Computed values

| crystal | symmetry | functional | remark | result |
|---|---|---|---|---|
| AlPSe4 | I-4 | WC | doubtful | harmonic mean of the directional hole effective masses 0.807 m_e |
| RbLi2OCl | P4/mmm | PBEsol | - | harmonic mean of the directional hole effective masses 1.597 m_e; modulus of rigidity (Hill average) 16.92 GPa; polycrystalline Young's modulus (Hill) 43.38 GPa; highest phonon frequency at q = 0 for the cell used in the calculation 447.8 cm^-1; median photon energy of the optical transitions 8.212 eV; Voigt-Reuss-Hill Poisson ratio ν_VRH 0.282 |
| NaPS2 | Cc | PBEsol | - | harmonic mean of the directional hole effective masses 1.093 m_e; highest phonon frequency at q = 0 for the cell used in the calculation 520.8 cm^-1; modulus of rigidity (Hill average) 7.79 GPa; polycrystalline Young's modulus (Hill) 20.51 GPa; Voigt-Reuss-Hill Poisson ratio ν_VRH 0.317; longitudinal sound velocity v_l (polycrystalline) 3.643 km s⁻¹ |
| SrCaPBr | R3m | PBEsol | - | harmonic mean of the directional hole effective masses 0.673 m_e; modulus of rigidity (Hill average) 21.31 GPa; polycrystalline Young's modulus (Hill) 53.20 GPa; c11 71.58 GPa; c12 21.74 GPa |
| SnGeSi2O8 | Immm | WC | - | harmonic mean of the directional hole effective masses 1.393 m_e |
| ordered Ge0.1Si0.9 | R3m | TPSS | - | harmonic mean of the directional hole effective masses 0.217 m_e |
| Al3As2Sb | Imm2 | SCAN+rVV10 | doubtful | harmonic mean of the directional hole effective masses 0.244 m_e |
| KRbH2F4 | I422 | vdW-DF2 | doubtful | harmonic mean of the directional hole effective masses 5.138 m_e |
| Ba3RaF8 | Pm-3m | r2SCAN | - | harmonic mean of the directional hole effective masses 3.036 m_e; highest phonon frequency at q = 0 for the cell used in the calculation 317.3 cm^-1; E_mix (ref. RaF2 and BaF2, both Fm-3m) 2.537 meV per atom |
| LiMgSb | P6_3mc | TASK | - | harmonic mean of the directional hole effective masses 0.395 m_e |
| TlInMo2O8 | P-3m1 | rev-vdW-DF2+U | doubtful | harmonic mean of the directional hole effective masses 2.780 m_e |
| Rb2SCl4I2 | I4/mmm | r2SCAN | - | harmonic mean of the directional hole effective masses 0.253 m_e |
| BaRaPd2O6 | P3m1 | PBEsol | doubtful | harmonic mean of the directional hole effective masses 2.023 m_e |
| Mg2Zn2SeTe3 | Cm | PBEsol | - | harmonic mean of the directional hole effective masses 0.293 m_e; modulus of rigidity (Hill average) 17.05 GPa; polycrystalline Young's modulus (Hill) 45.40 GPa; Voigt-Reuss-Hill Poisson ratio ν_VRH 0.331; longitudinal sound velocity v_l (polycrystalline) 3.829 km s⁻¹ |
| Li4CuNI2 | Immm | r2SCAN | doubtful | harmonic mean of the directional hole effective masses 1.228 m_e |
| ordered ZnSe0.5Te0.5 | Pmn2_1 | TASK | - | harmonic mean of the directional hole effective masses 0.433 m_e |
| GeC2N2S2 | P-1 | r2SCAN | doubtful | harmonic mean of the directional hole effective masses 1.123 m_e |
| AgAl3Sb2Te2 | P-4m2 | MGGAC | - | harmonic mean of the directional hole effective masses 0.406 m_e |
| Li2InAlSe4 | I-4 | r²SCAN+D3(BJ) | - | harmonic mean of the directional hole effective masses 0.667 m_e |
| Sr2RuTlO6 | Fm-3m | HSE12s | not the ground state | harmonic mean of the directional hole effective masses 1.891 m_e; largest atomic spin magnetic moment 1.933 Bohr magnetons |
| BaMgBiH | P4/nmm | r2SCAN | - | harmonic mean of the directional hole effective masses 0.299 m_e |
| MgSiF6 | Fm-3m | r2SCAN | doubtful | harmonic mean of the directional hole effective masses 2.786 m_e |
| Ga2AlPAs2 | P3m1 | WC | - | harmonic mean of the directional hole effective masses 0.140 m_e |
| SiC3O8 | C2 | TM | - | harmonic mean of the directional hole effective masses 1.737 m_e; E_mix (ref. SiO2 and CO2, both P41212) 24.81 meV per atom |